Formula; System; Method; d(O_ads–Mo_surf), shortest [Å]; d(C–H) in the adsorbate [Å]; d(C–O) in the adsorbate [Å]
CH3O adsorbed on Mo(110) precovered with 1.1 PhMe per nm²; slab cell with a surface area of 1.75 nm²; rev-vdW-DF2; 2.14; 1.10; 1.44